near-interface V_As plus N for Al₂O₃ on Ga-terminated GaAs(001), 1.7 Å from interface 1 into the GaAs, whose upper (001) face is cation-terminated and abuts Al₂O₃
functional: HISS
remark: one site in one model; the defect moves or rebonds away from this site; not checked against measurements
N removal energy referenced to the free atom at EF = Ev + Eg of GaAs (positive if bound): 4.54 eV

an O vacancy with added N near the interface of amorphous SiO2 on amorphous InGaZnO4, 3.1 Å into the amorphous InGaZnO4 from interface 2
functional: HSE
remark: one site in one model; not checked against measurements
binding energy of N relative to a free N atom (positive if bound), charge state +1 before and after binding: 3.19 eV
binding energy of N relative to a free N atom (positive if bound), charge state 0 before and after binding: 3.71 eV
detachment energy of nitrogen as a free atom when the Fermi level lies at the conduction band edge of amorphous InGaZnO₄: 4.48 eV

regular Si-Si bond with an added N atom near the SiO₂/Si₀.₇₅Ge₀.₂₅(001) interface, Si₀.₇₅Ge₀.₂₅ strained to Si, z = 1.6 Å into Si₀.₇₅Ge₀.₂₅, with z = 0 at interface 1
functional: HSE
remark: one site in one model; the defect moves or rebonds away from this site; not checked against measurements
binding energy of N relative to a free N atom (positive if bound), charge state +1 before and after binding: 7.96 eV
E_bind(N) (relative to the isolated atom, εF at the VBM of Si₀.₇₅Ge₀.₂₅, positive if exothermic): 6.83 eV
N removal energy referenced to the free atom at EF = (Ec + Ev)/2 of Si₀.₇₅Ge₀.₂₅ (positive if bound): 6.38 eV

V_O–N pair near the monoclinic HfO₂(001)/amorphous SiO₂ heterointerface, 0.5 Å from interface 2, on the monoclinic HfO₂ side
functional: HSE
remark: one site in one model; includes a wider rearrangement of the stack; not checked against measurements
binding energy of N relative to a free N atom (positive if bound), charge state +2 before and after binding: 1.30 eV
binding energy of N relative to a free N atom (positive if bound), charge state +1 before and after binding: 3.55 eV
binding energy (positive if bound) relative to a free N atom (Fermi level at the VBM of monoclinic HfO2): 1.30 eV
binding energy (positive if bound) relative to a free N atom (Fermi level at mid-gap of monoclinic HfO2): 5.69 eV

O vacancy with added N near the amorphous Al₂O₃/amorphous InGaZnO₄ interface, within non-crystalline InGaZnO₄, 6.6 Å from interface no. 2
functional: HSE
remark: one site in one model; includes a wider rearrangement of the stack; not checked against measurements
binding energy of N relative to a free N atom (positive if bound), charge state 0 before and after binding: 3.04 eV
detachment energy of nitrogen as a free atom when the Fermi level lies at the conduction band edge of amorphous InGaZnO₄: 4.65 eV

O vacancy with added N near the amorphous HfO₂/amorphous InGa₃Zn₂O₈ interface, within non-crystalline InGa₃Zn₂O₈, 1.4 Å from interface no. 1
functional: HISS
remark: one site in one model; includes a wider rearrangement of the stack; a lower state of another sort isn't counted; a lower structure may be missing; an unsure charge correction; not checked against measurements
binding energy of N relative to a free N atom (positive if bound), charge state +2 before and after binding: 2.46 eV